Within BEEF-vdW, orthorhombic NbRu3Ta2 (space group Cmmm) (remark: doubtful: the cell and its end members may not have kept one structure) is found to have an energy of mixing from NbTa5 and NbRu5 in the Cmmm structure of -181.6 meV/atom.